Simulation summary

gamma-P3N5 in Imm2, -3.6% uniaxial strain along [001], other dimensions held by DFT (PBEsol) -> computed bandgap energy 2.7 eV [lab value: P3N5 (amorphous): optical gap = 5.1 eV (film, approximate value)]
CdInAlS4, 2D slab by HSE06@PBE -> computed bandgap energy 1.9 eV
Pb2ZrSnO6 in I4mm by HSE06 hybrid DFT -> computed bandgap energy 3.4 eV
PbTiO3 in Amm2 by GW (G0W0@PBE) -> computed bandgap energy 3.9 eV
W2Mo in Cmme, +3.6% biaxial strain in the (001) plane, other dimensions held by DFT-LDA -> computed bandgap energy 0.0 eV
CaB6 in Pm-3m by WC -> computed bandgap energy 0.0 eV [lab value: band gap = 1.0 eV]
TiO2 in P3221 by RPBE -> computed bandgap energy 3.3 eV [lab value: TiO2 (phase not stated): band gap = 3.2 eV]
K2WO4 in Fd-3m by HSE06@PBE -> computed bandgap energy 6.4 eV
Ti2Mo2CN in I-4m2 by DFT-LDA -> computed bandgap energy 0.0 eV
MnFe2Al in I4/mmm, -1% biaxial strain in the (100) plane by HSE06 hybrid DFT -> computed bandgap energy 0.3 eV
CdSiAs2 in Aem2 by SCAN -> computed bandgap energy 0.0 eV [lab value: CdSiAs2 (chalcopyrite, I-42d): band gap = 1.55 eV (298 K, direct)]
SrCdOTe in Cmcm, on the lattice of SrZnOTe by revPBE+D3(BJ) -> computed bandgap energy 0.1 eV
Co2PdNi3 in P3m1 by revTPSS -> computed bandgap energy 0.0 eV
HfTiO4 in P21212, +4.5% shear strain between [100] and [010] by HSE06 hybrid DFT -> computed bandgap energy 4.3 eV [lab value: HfTiO4 (orthorhombic, Pbcn): optical gap = 3.42 eV (film, as deposited, indirect allowed transition, XPS Hf:Ti 0.48:0.52, optical absorption)]
TiSiO4 in Cmmm by revPBE -> computed bandgap energy 1.2 eV
PbZrO3 in P4mm by DFT (PBE) -> computed bandgap energy 2.2 eV
Nb2SeC in Imm2 by HSE06 hybrid DFT -> computed bandgap energy 0.0 eV
Hf3Nb2N5 in R-3m, at 12 GPa by DFT-LDA -> computed bandgap energy 0.0 eV
wurtzite ZnS in P63mc, +2.25% uniaxial strain along [0001] by rev-vdW-DF2 -> computed bandgap energy 1.8 eV [lab value: unstrained ZnS (2H, P63mc): band gap = 3.91 eV (2 K, gap at Gamma)]
C5Si in P3m1, +1.5% biaxial strain in the (0001) plane, other dimensions held by DFT (PBEsol) -> computed bandgap energy 1.3 eV
MgCd2ZnO4 in Pm, +3.6% shear strain between [100] and [010] by HSE06@PBE -> computed bandgap energy 2.0 eV
MoW2Se9 in Cmmm by WC -> computed bandgap energy 0.0 eV
beta-NaS in P63/mmc by DFT (PBE) -> computed bandgap energy 1.3 eV
Al2CO in R3m by r2SCAN meta-GGA -> computed bandgap energy 0.0 eV
Sn3GeSi2N8 in Pm by GLLB-SC -> computed bandgap energy 2.9 eV
In4Se3S in P3m1 by r²SCAN+D4 -> computed bandgap energy 0.9 eV
Sn2SSe, sheet, -1.2% uniaxial strain along a shortest lattice vector by HSE06@PBE -> computed bandgap energy 1.2 eV
TiTaGe4 in F222, +1% biaxial strain in the (100) plane, other dimensions held by DFT (PBE) -> computed bandgap energy 0.0 eV
Zr3SiO8 in Amm2, on the lattice of Zr3TiO8 by PW91 -> computed bandgap energy 3.2 eV
HfWV2O8 in P2 by DFT (PBE) -> computed bandgap energy 0.0 eV
CrVP2 in Imm2 by DFT (PBEsol) -> computed bandgap energy 0.0 eV
SnSSe, 2D slab, +2.25% uniaxial strain in its plane, at right angles to a shortest lattice vector by HSE06@PBE -> computed bandgap energy 1.4 eV